DFT results

With r2SCAN+rVV10, we obtain for GaGe2SbTe6 [R3, rhombohedral] a bulk modulus B0 of 27 GPa. Calculations on MgZn3Sb4 [P2_1, monoclinic] (temperature: 600, bands: hse06, carriers: holes, doping: 19) with r2SCAN's bands fitted to HSE06's (with spin-orbit coupling) yield an E_CBM − E_VBM of the bands used (HSE06+SOC) of 0.68 eV.